| formula | space group | theory | remark | electron effective mass [electron masses] |
|---|---|---|---|---|
| BeBa₃N₂Se | P4/mmm, no. 123 | mBEEF | - | 0.46 |
| SnCs₂Cl₂I₂ | I4/mmm, no. 139 | TASK | - | 0.33 |
| sodium potassium fluoride (NaK₂F₃) | I4/mmm, no. 139 | PBEsol | - | 0.56 |
| Ga₂In₂S₃Te | Cm, no. 8 | HSE06+D3(BJ) | - | 0.19 |
| BaBO₃ | P1, no. 1 | r²SCAN | - | 0.87 |
| ScLi₂BO₄ | I4̄, no. 82 | PBEsol | - | 1.16 |
| VCdAgSO₃ | P1, no. 1 | PBEsol | - | 1.75 |
| Na₂Ca₂SbBi | P4mm, no. 99 | PBEsol+D3(BJ) | - | 0.42 |
| SrBaSbI | R3m, no. 160 | r²SCAN | - | 0.42 |
| YBS₃ | C2/m, no. 12 | TASK | - | 0.89 |
| Cd2YBiO6 | R3 | PBEsol | - | 0.25 |
| AlInZnSeTe₃ | P1, no. 1 | r2SCAN+SOC | doubtful | 0.43 |